| formula | symmetry | system | theory | remark | result |
|---|---|---|---|---|---|
| magnesium- and zirconium-codoped wurtzite Al$_{0.75}$Sc$_{0.25}$N, with 2.08% and 2.08% of cation sites occupied, respectively | - | zero pressure, one Al$_{34}$Sc$_{12}$ZrMgN$_{48}$ SQS, single-domain state | DFT (LDA) | the same calculation in r2SCAN+rVV10 missed its lab check | piezoelectric constant d33 20.8 pm/V; piezoelectric constant d31 -7.7 pm/V; piezoelectric constant d15 -3.0 pm/V; piezoelectric constant d33,f of a clamped film (along c) 11.37 pm/V |
| hexagonal silicon carbide (SiC) | P6$_{3}$mc | γ-line for a rigid shift of 1/3[2$\bar{1}$$\bar{1}$0] on the (0001) plane, polytype 4H, slip on the shuffle plane, hole density n$_{h}$ = 2×10²⁰ /cm³ | PBEsol on r2SCAN geometries | not checked against measurements | unstable stacking fault energy (also relaxed sideways) 3593 mJ/m² |
| rutile tin dioxide | - | Sn vacancy, charge -3, spin 1/2, about C1 symmetry, nucleus: Sn with 6 O at 2.04 to 2.08 Å, 3.97 Å from the atom with the most spin | r2SCAN on HSE06 geometries | the isotropic part lacks core polarization | isotropic ¹¹⁹Sn hyperfine coupling a 32.1 MHz; axial ¹¹⁹Sn hyperfine coupling b (A∥ = a + 2b) -0.38 MHz |
| B at the Σ11 (113)[1-10] symmetric tilt grain boundary in fcc Cu | - | substituting for Cu 1.2 Å from the boundary plane, one solute atom per 0.85 nm² | DFT (r2SCAN) | this method missed its lab check | segregation energy from an interstitial site in bulk Cu (negative if bound) -0.21 eV |
| bare (100)-oriented Si substrate with p(2×2)-ordered buckled dimers vs. an a-SiO$_{2}$ substrate with 4.1 surface OH groups/nm² | - | initial uptake of SiH4 with no inhibitor, p$_{precursor}$ = 10 Pa | transition-state theory on rev-vdW-DF2//r2SCAN+rVV10 (no better than guessing on published processes) | this method missed its lab check on sticking probabilities; first steps on ideal surfaces, not a film's selectivity; one patch of a glass that a learned potential made; the limits are for a further step that takes 1 s or no time; the slab has a lower form; this approach missed its lab check on selectivity | lower limit of log10 of the uptake rate on bare Si over that on SiO2 (600 °C) 5.7; upper limit of log10 of the uptake rate on bare Si over that on SiO2 (600 °C) 7.2 |
| a-Al$_{2}$O$_{3}$ (7.2 OH/nm²) | - | reaction O-H* + MoO2Br2 → O-MoO2Br* + HBr, 10 Pa gas pressure, 1.11 nm² cell | transition-state theory on r2SCAN+rVV10 | this method missed its lab check on sticking probabilities; includes a surface proton's move; one patch of a glass that a learned potential made; other bonds change too; the slab has a lower form | log10 of the net rate per site in s⁻¹, ignoring competing reactions (150 °C) 4.2; log10 of the net rate per site in s⁻¹, ignoring competing reactions (250 °C) 4.1; log10 of the net rate per site in s⁻¹, ignoring competing reactions (350 °C) 4.1; log10 of the net rate per site in s⁻¹, ignoring competing reactions (450 °C) 4.1 |
| clean W(110) | - | MoCl5 adsorbed on a full inhibitor layer of (dimethylamino)dimethyl(octyl)silane (bound by SiMe2(nOct)(NMe2) → SiC11H26N* + CH3*; 1.3 per nm²), 1.48 nm² periodic slab model | rev-vdW-DF2//r2SCAN+rVV10 | not checked against measurements; the inhibitors move aside, over an unknown barrier | molecular adsorption energy (negative if bound) -5.38 eV |
| amorphous In-Ga-Zn oxide (In:Ga:Zn = 1:2:1) | - | O atom (bonded to 1 In, 2 Ga and 1 Zn; 2.53 Å from the defect) at interstitial H (charge +1; as a hydroxyl; nearest metals Ga at 2.4 Å, Ga at 2.4 Å, Zn at 2.4 Å, Ga at 2.7 Å and Zn at 2.8 Å) | HSE06 on r2SCAN geometries | such values missed their lab check; a learned potential made the glass; the sign means little, as η is near 1 | quadrupole coupling C_Q of ¹⁷O -2.80 MHz |
| zinc-blende InP | F-43m | Sc on In's site, neutral | DFT (r2SCAN) | - | on-site force constant of Sc (in any direction) 9.6 eV/Å² |
| an isolated pair of neutral Al and Nb atoms | - | lowest electronic state found, relative to the separate atoms | scalar-relativistic CCSD(T) | not checked against measurements | interaction energy (0.8 Å apart) 232.5 eV; interaction energy (0.9 Å apart) 156.1 eV; interaction energy (1 Å apart) 104.3 eV; interaction energy (1.1 Å apart) 68.23 eV; interaction energy (1.2 Å apart) 44.22 eV; interaction energy (1.3 Å apart) 28.74 eV |
| a free-standing (101) film of 8 cation layers cut from polar orthorhombic (Pca21) HfO2 | - | polar axis c, 1×2 cell, with 1 × (O²⁻ added on the positive face and O²⁻ taken off on the negative face) per 73 Å² cell | r2SCAN+rVV10 | not checked against measurements; the k-mesh can miss a band edge | ionisation energy (polarization's positive face) 6.77 eV; ionisation energy (polarization's negative face) 6.14 eV; electron affinity (polarization's positive face) 2.65 eV; electron affinity (polarization's negative face) 2.02 eV; calculated band gap (counting any surface states) 4.1 eV |
| gas-phase reaction Hf(CH3O)3Cp + HOSiH2OSiH2OH → Hf(OSiH2OSiH2OH)(CH3O)2Cp + CH3OH | - | second reactant: a molecular model of a pair of neighbouring silanols; surface modeled: silica | ωB97X-D3(BJ) | the new group bends back onto the metal, which a surface may not allow | Hf-O distance (new bond in the first product) 2.00 Å; Hf-O Mayer bond order (new bond in the first product) 0.86; Hirshfeld charge on the Hf in the first product 0.72 e |